CdHg<sub>4</sub>Se<sub>3</sub>Te<sub>2</sub> (Imm2), +1.6% isotropic strain within the (001) plane by DFT-PBEsol (remark: without LO-TO splitting) => maximum zone-center phonon frequency (no LO-TO splitting) 167 1/cm
Ta2WTi3 (Amm2) by DFT-PBEsol (remark: without LO-TO splitting) => maximum zone-center phonon frequency (no LO-TO splitting) 238 1/cm
Hf<sub>2</sub>RhCu<sub>3</sub> intermetallic (P4mm) by PET-OMat-S (machine-learned potential) (remark: without LO-TO splitting) => maximum zone-center phonon frequency (no LO-TO splitting) 193 1/cm
bcc SF6 (Im-3m), at 2 GPa by MACE-MPA-0+D3(BJ) (machine-learned potential) (remark: without LO-TO splitting) => maximum zone-center phonon frequency (no LO-TO splitting) 810 1/cm
SrAl2H2 (P-3m1) by DFT-PBEsol (remark: without LO-TO splitting) => maximum zone-center phonon frequency (no LO-TO splitting) 1338 1/cm
AlBP2 (P-4m2), at 8 GPa by DFT-PBEsol (remark: without LO-TO splitting) => maximum zone-center phonon frequency (no LO-TO splitting) 706 1/cm
Sb6GaP3As4 (R3m), on the lattice of In6GaP3As4 by DFT-PBEsol (remark: without LO-TO splitting) => maximum zone-center phonon frequency (no LO-TO splitting) 241 1/cm
Zr<sub>2</sub>As (zirconium arsenide) (I4/mmm), -2% uniaxial deformation along [001] by DFT-r2SCAN (remark: without LO-TO splitting) => maximum zone-center phonon frequency (no LO-TO splitting) 274 1/cm
Cs5K3S2Se2 (Cm), +2.4% uniaxial strain along [100], other dimensions held by DFT-PBEsol (remark: without LO-TO splitting) => maximum zone-center phonon frequency (no LO-TO splitting) 169 1/cm
CaReF<sub>6</sub> (calcium rhenium fluoride) (R-3), +2% isotropic strain within the (11-20) plane by HSEsol (remark: without LO-TO splitting) => maximum zone-center phonon frequency (no LO-TO splitting) 678 1/cm
HfCo2Cu (P4/mmm) by DFT-r2SCAN (remark: without LO-TO splitting) => maximum zone-center phonon frequency (no LO-TO splitting) 261 1/cm
SrTe3 (P4/mbm) by DFT-PBEsol (remark: without LO-TO splitting) => maximum zone-center phonon frequency (no LO-TO splitting) 155 1/cm